DFT results

| formula | space group | case | theory | remark | result |
|---|---|---|---|---|---|
| O12 W1 Y6 | R-3, No. 148 | chromium on the tungsten site | r²SCAN with HSE06 band edges | further charges may be stable | spectral width of the emission at T = 300 K (e⁻ capture, initial q = -1) 0.59 eV |
| Mg4TeSe2S | P-4m2 | neutral S vacancy, S-rich | r²SCAN+rVV10 | - | defect formation energy (no ionic relaxation) 5.03 eV; change in net magnetisation 0.0 μB |
| monoclinic HfO2 | P21/c | S on O's site next to W on Hf's site | r2SCAN meta-GGA | S_O–W_Hf(+6) may not be converged; the host may rearrange around S_O–W_Hf(+6); a level of S_O–W_Hf may be missing | E(6+/4+) - E_VBM 0.34 eV |
| Ag2 S2 Se1 Sn1 | Cmc21, No. 36 | - | r²SCAN+rVV10 | - | energy above hull (E_hull) 40 meV atom⁻¹; energy of cohesion 3.39 eV atom⁻¹; crystal density 5.26 g/cm³; formation energy with SOC -0.280 eV atom⁻¹ |
| Al1 In1 P2 | P-4m2, No. 115 | aluminum-on-indium antisite, in the growth that favours it most | r²SCAN with HSE06 band edges | - | formation energy with the Fermi level at midgap 0.00 eV |
| Cd2 O1 Se1 | I-42d, No. 122 | hydrogen interstitial defect | DD-RSH-CAM | - | E(+/0) - E_VBM 1.14 eV; donor ionization energy (+/0) 0.00 eV |
| Al3 C3 Sc1 | P63/mmc, No. 194 | scandium vacancy | r²SCAN with HSE06 band edges | - | acceptor ionization energy (0/-) 0.00 eV; E_CBM - E(0/-) 0.74 eV; E(-/2-) - E_VBM 0.01 eV; E_CBM - E(-/2-) 0.74 eV; E(2-/3-) - E_VBM 0.01 eV; E_CBM - E(2-/3-) 0.73 eV |
| Bi0.5Sb1.5S3 | Pnma, No. 62 | random substitutional alloy | HSE06 hybrid DFT | - | calculated band gap 1.92 eV |
| Cu2 Ge1 Te4 Zn1(1 0 1) surface | I-4, No. 82 | terminated by Cu over Te, Cu, Te and Ge | r²SCAN+rVV10 | - | workfunction 4.05 eV |
| Be1 Cd3 Se4 | P-43m, No. 215 | cadmium vacancy | r²SCAN+rVV10 with HSE06 band edges | further charges may be stable | zero-phonon line for electron capture in charge state -1 1.00 eV; relaxation energy for electron capture in charge state -1 0.41 eV; average phonon energy for electron capture in charge state -1 27 meV; HR factor S, lower limit (e⁻ capture, charge state -1) 15.2; configuration-coordinate crossing-point barrier for electron capture by the -1 charge state 0.21 eV; Eem (radiative e⁻ capture, initial charge -1) 0.59 eV |
| B2 YIr(1 1 0) surface | Pm-3m, No. 221 | terminated by YIr over YIr | r2SCAN meta-GGA | - | workfunction 3.74 eV |
| SrRuO3 | R-3c | dilute Al solute | r2SCAN meta-GGA | it replaces Ru | heat of solution ΔH_sol at the solubility limit 0.12 eV; volume change ΔV -6.9 Å³ per solute atom |
| cubic perovskite BaZrO3 | - | dysprosium on the barium site | HSE06 hybrid DFT | further charges may be stable; 4f levels left out | E(+/0) - E_VBM 4.69 eV; donor ionization energy (+/0) 0.00 eV |
| O12 P1 Rb1 S2 Sb2(0 1 1) surface | P-1, No. 2 | terminated by Rb over O | r2SCAN meta-GGA | - | E_surf 0.18 J m⁻² |
| tetragonal CrB(1 0 1) surface | - | terminated by Cr over B and Cr | r2SCAN meta-GGA | - | local magnetic moment of the topmost Cr atoms 2.50 μB |
| Ge1 Mg2 N4 Sn1 | Pmn21, No. 31 | - | r2SCAN meta-GGA | - | E_f -0.60 eV atom⁻¹ |